Computed values

lone O2 molecule on free-standing monolayer h-BN with a 10-atom double-hexagon pore, one H bonded to each of its 8 edge atoms, the relaxed defect's two sides differ, and one is called the upper, chemisorbed by r2SCAN+rVV10 (remark: bonds of the sheet break open; the molecule pulls one of the sheet's atoms from its place; one such state, which may not be the lowest) => height of its centre of mass above the sheet's mid-plane 1.19 Å, in-plane distance from the molecule's centre of mass to the defect centre 1.58 Å, tilt angle of the molecular axis from the sheet normal 59 °, molecular Bader charge -1.46 e, minimum distance between O of the molecule and B of the sheet 1.40 Å, minimum distance between O of the molecule and H of the sheet 0.98 Å